Simulation summary

At the LAK on r2SCAN geometries level, an O atom (bonded to 3 In and 1 Ga at 1.89 to 2.32 Å) in non-crystalline InGaZnO₄ formed by cooling at 270 kelvin per picosecond (defect-free quenched configuration #6) (remark: such values missed their lab check; a learned potential made the glass) shows a C_Q(¹⁷O) of -4.07 MHz.